HfWO5 (Pm) / PET-MAD-S 1.6 (machine-learned potential) / highest phonon frequency at q = 0 for the cell used in the calculation: 980.9 1/cm